{"formula": "Ti7Te", "sg": "Fm-3m", "case": "at 12 GPa", "xc": "DFT (r2SCAN)", "cell volume per atom [Å³/atom]": 16.0}